(111) C49 zirconium disilicide surface
functional: r2SCAN
surface formation energy: 1.54 J m⁻²

(021) Be₂GeO₄ surface in #62
functional: r2SCAN
surface formation energy: 0.93 J m⁻²

(102) InBP₂ surface in #122
functional: r2SCAN+rVV10
surface formation energy: 1.03 J m⁻²

(210) B1 indium arsenide surface
functional: r2SCAN
surface formation energy: 0.50 J m⁻²
experimental value: InAs (F-43m): surface energy = 0.43 J/m² (single crystal, (110) face, indentation)

(001) Pd₆Zn₅ surface in #139
functional: r2SCAN
surface formation energy: 1.55 J m⁻²

(112̄2) ScTi₂Ru₃ surface in #164
functional: r2SCAN
surface formation energy: 2.70 J m⁻²

(001) sodium trithiocarbonate surface in #15
functional: r2SCAN
surface formation energy: 0.12 J m⁻²

(202̄1) BaMg₃Ag₂ surface in #191
functional: r2SCAN
surface formation energy: 0.70 J m⁻²

(331) Heusler Ru₂TiAl surface
functional: r2SCAN
surface formation energy: 2.68 J m⁻²

Cu3As in I-43d, (100) surface
functional: r2SCAN
surface formation energy: 0.92 J m⁻²

(100) NaAsTe₂ surface in #109
functional: r2SCAN
surface formation energy: 0.16 J m⁻²

(101̄4) Fe₃RhO₆ surface in #146
functional: r2SCAN+U
remark: may be polar
surface formation energy: 1.71 J m⁻²

(101) Na₂BiNbO₆ surface in #14
functional: r2SCAN
remark: may be polar
surface formation energy: 1.27 J m⁻²

(001) TiWB₂ surface in #38
functional: r2SCAN
surface formation energy: 3.79 J m⁻²

rhombohedral BiI3 in R-3, (01-15) surface
functional: r2SCAN+rVV10
surface formation energy: 0.19 J m⁻²

(100) Sr₃CaY₂MgSn₅O₁₈ surface in #11
functional: r2SCAN
surface formation energy: 1.22 J m⁻²